Computed values

Formula, Symmetry, Functional, Result
Cu2SSe, P3m1, MACE-MPA-0 (machine-learned potential), volume 18.7 Å³ per atom
Li4CaMgSi2, R3m, PBEsol+D3, density of states within about 0.2 eV of the Fermi level 0.161 states/eV per atom